Calculated properties

Calculations on a surface Cu atom (bonded to 9 Cu, and to O of the adsorbate; 0.1 Å above the adsorbate-free surface's top heavy atom) beside intact adsorbed tBuCOOH on clean Cu(111) (coverage 1.14 per nm²) with r2SCAN+rVV10 yield a shortest bond length Cu-Cu of 2.52 Å, a longest bond length Cu-Cu of 2.56 Å and a bond length Cu-O (to the adsorbate) of 2.07 Å.